When MgLa2Zn in No. 123 is calculated with vdW-DF2, the elastic-constant Debye temperature TD is 212.7 K.
We ran GGA-PBEsol on ZnAl2SeTe3 in P1 and found that its elastic-constant Debye temperature TD is 228.0 K.
We ran HISS on Zr2InGa in No. 123 and found that its elastic-constant Debye temperature TD is 353.1 K.
When BaZnOPo in No. 186 is calculated with GGA-PBEsol, the elastic-constant Debye temperature TD is 196.8 K.
We ran GGA-PBEsol on HgZnS2 in No. 31 and found that its elastic-constant Debye temperature TD is 232.1 K.
We ran GGA-PBEsol on CdZn3SeTe3 in No. 160 and found that its elastic-constant Debye temperature TD is 211.8 K.
We ran MACE-MPA-0 (machine-learned potential) on Ba2Ga2TaNbO10 in No. 2 and found that its elastic-constant Debye temperature TD is 366.2 K.
We ran r²SCAN on AgGa2Ge in No. 123 (remark: doubtful: it relaxed to a cell whose proportions differ from the given one's by over 8%) and found that its elastic-constant Debye temperature TD is 100.3 K.
We ran GGA-PBEsol on MgHfPd2 in No. 123 and found that its elastic-constant Debye temperature TD is 250.9 K.
When PbSiS2Se2 in No. 5 is calculated with GGA-PBEsol, the elastic-constant Debye temperature TD is 149.6 K.
When HfTiO4 in No. 13 is calculated with r²SCAN, the elastic-constant Debye temperature TD is 425.6 K.
We ran GGA-PBEsol on LiIn2BiI6 in No. 146 and found that its elastic-constant Debye temperature TD is 97.32 K.
When ZrCoZn in Imma is calculated with r²SCAN, the elastic-constant Debye temperature TD is 393.2 K.
We ran GGA-PBEsol on Zr2Pt2GeSi in No. 160 and found that its elastic-constant Debye temperature TD is 325.1 K.
We ran GGA-PBEsol on Rb2GeF4Br2 in No. 139 and found that its elastic-constant Debye temperature TD is 134.7 K.
When LiIn3As2Te2 in No. 115 is calculated with GGA-PBEsol, the elastic-constant Debye temperature TD is 184.7 K.
We ran GGA-PBEsol on Cs3LaIn2S6 in No. 8 and found that its elastic-constant Debye temperature TD is 216.4 K.
We ran GGA-PBEsol on Cd3Mg5S6Se2 in P3m1 and found that its elastic-constant Debye temperature TD is 257.1 K.
We ran PET-MAD-S 1.6 (machine-learned potential) on MgBe3H4F4 in No. 5 and found that its elastic-constant Debye temperature TD is 381.2 K.
We ran GGA-PBEsol on CaSn2S3 in No. 164 and found that its elastic-constant Debye temperature TD is 320.0 K.
When In3BP4 in P-4m2 is calculated with GGA-PBEsol, the elastic-constant Debye temperature TD is 337.0 K.
We ran GGA-PBEsol on L11 PtPd and found that its elastic-constant Debye temperature TD is 277.2 K.
When Cd3HgS3Te in Cm is calculated with Stillinger-Weber (force field), the elastic-constant Debye temperature TD is 251.3 K.
We ran GGA-PBEsol on Mg2HgZnS4 in No. 160 and found that its elastic-constant Debye temperature TD is 256.0 K.
We ran GGA-PBEsol on Be3ZnS3Te in No. 160 and found that its elastic-constant Debye temperature TD is 452.2 K.
When CsIrS2 in No. 160 is calculated with GGA-PBEsol, the elastic-constant Debye temperature TD is 282.0 K.
When Zn4Sn2TeSe5 in No. 12 is calculated with GGA-PBEsol, the elastic-constant Debye temperature TD is 257.1 K.
When SrS4 in C2/c is calculated with GGA-PBEsol, the elastic-constant Debye temperature TD is 194.9 K.
When KAlSbH in R3m is calculated with GGA-PBEsol, the elastic-constant Debye temperature TD is 256.6 K.
We ran GGA-PBEsol on Si7Ge in No. 121 and found that its elastic-constant Debye temperature TD is 567.4 K.
We ran BLYP on CsK2InCl6 in No. 148 and found that its elastic-constant Debye temperature TD is 153.8 K.
We ran GGA-PBEsol on Li2AlInSe4 in No. 82 and found that its elastic-constant Debye temperature TD is 222.4 K.